CuSi2P3 [Imm2]
functional: HSE06+SOC
maximum hole effective mass over all directions: 2.8 mₑ
hole DOS effective mass: 0.91 mₑ
valence band effective density of states Nv at 300 K: 2.2e+19 cm⁻³

palladinite (palladous oxide)
functional: HSE06+SOC
maximum hole effective mass over all directions: 2.0 mₑ
hole DOS effective mass: 0.85 mₑ
valence band effective density of states Nv at 300 K: 2e+19 cm⁻³

Ba3ZrRu2O9 [P63/mmc]
functional: HSE06
maximum hole effective mass over all directions: 2.5 mₑ
hole DOS effective mass: 1.4 mₑ
valence band effective density of states Nv at 300 K: 4e+19 cm⁻³

monoclinic O6 Sr3 Ta1 [P21/c]
functional: HSE06
maximum hole effective mass over all directions: 3.1 mₑ
hole DOS effective mass: 4.5 mₑ
valence band effective density of states Nv at 300 K: 2.4e+20 cm⁻³

double perovskite Sr2NiReO6
functional: HSE06
maximum hole effective mass over all directions: 1.7 mₑ
hole DOS effective mass: 1.0 mₑ
valence band effective density of states Nv at 300 K: 2.5e+19 cm⁻³

rhombohedral manganese bismuth telluride [R-3m]
functional: HSE06
maximum hole effective mass over all directions: 0.52 mₑ
hole DOS effective mass: 0.49 mₑ
valence band effective density of states Nv at 300 K: 8.6e+18 cm⁻³